Simulation summary

SrRh2B2N (space group I4/mmm, no. 139), neutral Va_{N}, 30-atom cell | DFT (r2SCAN) | mean outward NN displacement Δr around the defect 0.638 Å | maximum displacement of a host atom from its unrelaxed position 0.638 Å
Hf3VFe8 (space group R3m, no. 160), neutral vanadium-on-Hf antisite defect (next to 12 Fe, 1 Hf and 3 V), 36-atom cell | DFT (r2SCAN) (remark: doubtful) | mean outward NN displacement Δr around the defect -0.042 Å | maximum displacement of a host atom from its unrelaxed position 0.152 Å
LaScRhSi2 (space group I-4m2, no. 119), neutral Va_{Rh}, 25-atom cell | DFT (r2SCAN) | mean outward NN displacement Δr around the defect 0.242 Å | maximum displacement of a host atom from its unrelaxed position 0.247 Å
Ti4AlSnC2 (space group P-6m2), neutral Ti-on-Sn antisite, 32-atom cell | DFT (r2SCAN) | mean outward NN displacement Δr around the defect -0.001 Å | maximum displacement of a host atom from its unrelaxed position 0.035 Å
Cd6SSeTe4 (space group Cm, no. 8), neutral Va_{Cd} (site 5 of 6), 24-atom cell | DFT (PBEsol) | mean outward NN displacement Δr around the defect -0.089 Å | maximum displacement of a host atom from its unrelaxed position 0.302 Å
lutetium(III) telluride (Lu2Te3) (space group Fddd, no. 70), neutral Va_{Lu} (site 2 of 2), 40-atom cell | DFT (r2SCAN) | mean outward NN displacement Δr around the defect 0.006 Å | maximum displacement of a host atom from its unrelaxed position 0.107 Å
AuCu5Sn4Bi2 (space group P3m1, no. 156), neutral Va_{Sn} (site 3 of 4), 36-atom cell | DFT (r2SCAN) | mean outward NN displacement Δr around the defect 0.058 Å | maximum displacement of a host atom from its unrelaxed position 0.091 Å
TiNb5Mo6 (space group Immm, no. 71), neutral Ti_{Mo} (next to 7 Nb and 1 Ti), 24-atom cell | DFT (r2SCAN) | mean outward NN displacement Δr around the defect 0.040 Å | maximum displacement of a host atom from its unrelaxed position 0.052 Å
ScV2AlO6 (space group R3, no. 146), neutral Va_{O} (site 2 of 2), 40-atom cell | DFT (r2SCAN) (remark: doubtful: the cells may differ in a second way, such as a distortion that only some of them made, so their differences needn't come from the stated change) | mean outward NN displacement Δr around the defect 0.066 Å | maximum displacement of a host atom from its unrelaxed position 0.139 Å
KGdTe2 (space group R-3m, no. 166), neutral Va_{K}, 28-atom cell | DFT (PBEsol) | mean outward NN displacement Δr around the defect -0.006 Å | maximum displacement of a host atom from its unrelaxed position 0.087 Å
Fe5Ni3 (space group Cmmm, no. 65), neutral Fe_{Ni} (next to 8 Fe and 4 Ni), 32-atom cell | DFT (PBEsol) | mean outward NN displacement Δr around the defect 0.018 Å | maximum displacement of a host atom from its unrelaxed position 0.050 Å
MgScCu2Ga2 (space group P-3m1), neutral Mg-on-Cu antisite, 36-atom cell | DFT (r2SCAN) | mean outward NN displacement Δr around the defect 0.066 Å | maximum displacement of a host atom from its unrelaxed position 0.201 Å
Rb2VMnF6 (space group Fm-3m, no. 225), neutral Va_{Rb}, 30-atom cell | DFT (r2SCAN) | mean outward NN displacement Δr around the defect 0.046 Å | maximum displacement of a host atom from its unrelaxed position 0.084 Å
Pt4Sn (space group C2/c, no. 15), neutral Va_{Sn}, 30-atom cell | DFT (r2SCAN) | mean outward NN displacement Δr around the defect -0.059 Å | maximum displacement of a host atom from its unrelaxed position 0.099 Å
Ca2CoSn8 (space group P4/mmm, no. 123), neutral Va_{Sn} (site 2 of 3), 33-atom cell | DFT (r2SCAN) | mean outward NN displacement Δr around the defect -0.058 Å | maximum displacement of a host atom from its unrelaxed position 0.174 Å
Ga3Al3PAs5 (space group Pm, no. 6), neutral Va_{Ga} (next to 3 As and 1 P), 24-atom cell | DFT (r2SCAN) | mean outward NN displacement Δr around the defect -0.023 Å | maximum displacement of a host atom from its unrelaxed position 0.111 Å
Ti5Mo5Ge3Si3 (space group Cm, no. 8), neutral Ti_{Mo} (4-fold site), 32-atom cell | DFT (r2SCAN) | mean outward NN displacement Δr around the defect -0.001 Å | maximum displacement of a host atom from its unrelaxed position 0.039 Å
Zr2Ti3C5 (space group R-3m), neutral C vacancy (site 3 of 3), 40-atom cell | DFT (r2SCAN) | mean outward NN displacement Δr around the defect 0.099 Å | maximum displacement of a host atom from its unrelaxed position 0.099 Å
CaCu6Si2 (space group P4/mmm, no. 123), neutral Ca_{Si}, 36-atom cell | DFT (r2SCAN) | mean outward NN displacement Δr around the defect 0.200 Å | maximum displacement of a host atom from its unrelaxed position 0.268 Å
Nb5Ga2Sb (space group I4/mcm, no. 140), neutral Va_{Nb} (11-fold site), 32-atom cell | DFT (r2SCAN) | mean outward NN displacement Δr around the defect -0.031 Å | maximum displacement of a host atom from its unrelaxed position 0.222 Å
ordered HfS0.25Se1.5Te0.25 (space group Cm, no. 8), neutral Va_{Hf} (next to 2 S, 2 Se and 2 Te), 36-atom cell | r2SCAN+D3(BJ) | mean outward NN displacement Δr around the defect -0.025 Å | maximum displacement of a host atom from its unrelaxed position 0.416 Å
Ag4Zn2Al (space group Cmmm, no. 65), neutral Zn_{Al}, 28-atom cell | DFT (PBEsol) | mean outward NN displacement Δr around the defect -0.002 Å | maximum displacement of a host atom from its unrelaxed position 0.057 Å
ordered InP0.25As0.5Sb0.25 (space group P-42m, no. 111), neutral As_{P}, 32-atom cell | DFT (r2SCAN) | mean outward NN displacement Δr around the defect 0.065 Å | maximum displacement of a host atom from its unrelaxed position 0.065 Å
Zr4Ru (space group I4/m, no. 87), neutral Va_{Ru}, 25-atom cell | DFT (r2SCAN) | mean outward NN displacement Δr around the defect -0.081 Å | maximum displacement of a host atom from its unrelaxed position 0.092 Å